Computed values

According to SCAN, Cu3PTe4 (#215) (remark: doubtful: it includes the strain energy of another functional's geometry) has an E_f of 0.00 eV atom⁻¹.
At the PBEsol level, Cu7S5SeTe (#160) (at 9 gigapascals) shows a volume of 16.6 Å^3/atom.
According to PET-OMat-S+D3(BJ) (machine-learned potential), LiVPtHg (#216) (fixed LiVPtZn cell) has a B0 of 291 GPa.
According to HSE06, MnFe3PtNi (#25) (at 2.5 gigapascals) has an electronic density of states near the Fermi level (within about 0.2 eV) of 0.285 states/eV per atom, a spin polarization around the Fermi energy of -31.48 % and a highest spin moment of any atom of 3.689 Bohr magnetons.
At the optB88-vdW level, Pt5CdSi (#123) shows a second-order elastic constant C33 of 246.9 GPa, a second-order elastic constant C44 of 50.43 GPa, a ν_VRH of 0.373, a speed of sound (longitudinal, polycrystalline) of 4.004 km s⁻¹, a vt (polycrystal) of 1.801 km s⁻¹ and a Debye temperature ΘD from the average sound velocity of 238.0 K.
According to PET-OMAD-S (machine-learned potential), In3GaTe3Se (#8) (ε_[010] = +0.75%, uniaxial) has a strain energy per atom of 0.201 meV per atom and a stress along the uniaxial loading direction (positive for tension) of 0.334 GPa.
At the r2SCAN level, Ru4IrCo (#156) (ε_[11-20] = -0.8%, uniaxial) shows a net spin moment of 0.29 μB/atom.
According to rev-vdW-DF2, ordered SnSe0.5Te0.5 (#31) has a volume of 29.9 Å^3/atom.
At the r2SCAN level, RuPd5 (#12) shows a mean bond length between the Ru site and its 12 nearest neighbours of 2.743 Å.
According to PET-OMat-S (machine-learned potential), AuHg2GaTe4 (I-42m) has a B0 of 37 GPa.
At the r²SCAN+rVV10 level, BiAs2GaSe2Te4 (#6) (fixed BiAs2SbSe2Te4 cell) shows an average distance from each atom to its closest neighbor of 2.744 Å and a mean bond length between the Ga site and its 6 nearest neighbours of 2.954 Å.
According to r2SCAN, Zr4Si4Te2SeS (#40) (remark: doubtful: it includes the strain energy of another functional's geometry) has an E_f of -1.05 eV atom⁻¹.